{"compound": "hexagonal Sc5HfAl3", "space_group": "P6_3/mcm", "method": "DFT-r2SCAN", "⟨q_Bader⟩(Sc) [e]": 1.22, "⟨q_Bader⟩(Hf) [e]": 0.35, "⟨q_Bader⟩(Al) [e]": -2.16}
{"compound": "trigonal Zr9C2N4", "space_group": "P-3c1", "method": "DFT-r2SCAN", "⟨q_Bader⟩(Zr) [e]": 1.36, "⟨q_Bader⟩(C) [e]": -2.24, "⟨q_Bader⟩(N) [e]": -1.95}
{"compound": "hexagonal BaFeO3", "space_group": "P6_3/mmc", "method": "r²SCAN+U", "⟨q_Bader⟩(Ba) [e]": 1.61, "⟨q_Bader⟩(Fe) [e]": 1.91, "⟨q_Bader⟩(O) [e]": -1.17}
{"compound": "triclinic Ce2AuP2O", "space_group": "P-1", "method": "DFT-r2SCAN", "⟨q_Bader⟩(Ce) [e]": 1.83, "⟨q_Bader⟩(Au) [e]": -0.52, "⟨q_Bader⟩(P) [e]": -0.91, "⟨q_Bader⟩(O) [e]": -1.33}
{"compound": "rhombohedral Sc5Zr3N8", "space_group": "R-3m", "method": "DFT-r2SCAN", "⟨q_Bader⟩(Sc) [e]": 1.81, "⟨q_Bader⟩(Zr) [e]": 2.13, "⟨q_Bader⟩(N) [e]": -1.93}
{"compound": "rhombohedral Hf2PtAl3", "space_group": "R-3m", "method": "DFT-r2SCAN", "⟨q_Bader⟩(Hf) [e]": 1.19, "⟨q_Bader⟩(Pt) [e]": -3.75, "⟨q_Bader⟩(Al) [e]": 0.46}
{"compound": "Y6PtTe5", "space_group": "C2/m", "method": "r²SCAN+rVV10", "⟨q_Bader⟩(Y) [e]": 1.72, "⟨q_Bader⟩(Pt) [e]": -3.08, "⟨q_Bader⟩(Te) [e]": -1.45}
{"compound": "monoclinic Ba2CaCuMn2F14", "space_group": "C2/c", "method": "r²SCAN+U", "⟨q_Bader⟩(Ba) [e]": 1.77, "⟨q_Bader⟩(Ca) [e]": 1.71, "⟨q_Bader⟩(Cu) [e]": 1.43, "⟨q_Bader⟩(Mn) [e]": 2.03, "⟨q_Bader⟩(F) [e]": -0.77}
{"compound": "cubic Cr3RuN", "space_group": "Pm-3m", "method": "DFT-r2SCAN", "⟨q_Bader⟩(Cr) [e]": 0.94, "⟨q_Bader⟩(Ru) [e]": -1.11, "⟨q_Bader⟩(N) [e]": -1.71}
{"compound": "Sc5Au6Al", "space_group": "Immm", "method": "DFT-r2SCAN", "⟨q_Bader⟩(Sc) [e]": 1.65, "⟨q_Bader⟩(Au) [e]": -1.64, "⟨q_Bader⟩(Al) [e]": 1.60}
{"compound": "BaAg5Se4", "space_group": "Immm", "method": "r²SCAN+rVV10", "⟨q_Bader⟩(Ag) [e]": 0.30, "⟨q_Bader⟩(Ba) [e]": 1.36, "⟨q_Bader⟩(Se) [e]": -0.72}
{"compound": "monoclinic Zn3Mn3O8", "space_group": "C2/m", "method": "r²SCAN+U", "⟨q_Bader⟩(Zn) [e]": 1.35, "⟨q_Bader⟩(Mn) [e]": 1.89, "⟨q_Bader⟩(O) [e]": -1.22}
{"compound": "monoclinic Sr2NdBiO6", "space_group": "P2_1/c", "method": "DFT-r2SCAN", "⟨q_Bader⟩(Sr) [e]": 1.62, "⟨q_Bader⟩(Nd) [e]": 2.18, "⟨q_Bader⟩(Bi) [e]": 2.58, "⟨q_Bader⟩(O) [e]": -1.33}
{"compound": "orthorhombic La2CuScSe5", "space_group": "Cmc2_1", "method": "DFT-r2SCAN", "⟨q_Bader⟩(La) [e]": 1.84, "⟨q_Bader⟩(Cu) [e]": 0.35, "⟨q_Bader⟩(Sc) [e]": 1.77, "⟨q_Bader⟩(Se) [e]": -1.16}
{"compound": "C10H10Br8N2Sn", "space_group": "P-1", "method": "r²SCAN+rVV10", "⟨q_Bader⟩(N) [e]": -1.34, "⟨q_Bader⟩(H) [e]": 0.21, "⟨q_Bader⟩(Sn) [e]": 1.81, "⟨q_Bader⟩(C) [e]": 0.20, "⟨q_Bader⟩(Br) [e]": -0.41}
{"compound": "tetragonal ZrRh4Al5", "space_group": "P4/mmm", "method": "DFT-r2SCAN", "⟨q_Bader⟩(Zr) [e]": 0.73, "⟨q_Bader⟩(Rh) [e]": -2.18, "⟨q_Bader⟩(Al) [e]": 1.60}